Sn(OH)₃-NHSn(OH)₃ + H₃O⁺ acid hydrolysis reaction (aq, Sn–N cleavage, cluster model of oxidized Sn nitride surface), extra explicit H2O: 3, etchant: 1 mol/L, reaction type: hydrolysis; PBE0-D3(BJ)/SMD//B3LYP-D4 (remark: this method missed its lab check; rough, as its top isn't a saddle; the metal has fewer neighbors than in many solids, so may react far more easily than its film; the metal may hold too few waters; ωB97M-V's barriers on metals are below measured ones; forms with a further bridge, which can be much lower, were left out); Gibbs energy barrier at 25 °C (largest rise from the reactants or any minimum reached first) 57.8 kJ/mol; log10 of the Eyring rate per bond in s⁻¹ (25 °C, 1 mol/L of etchant) 2.7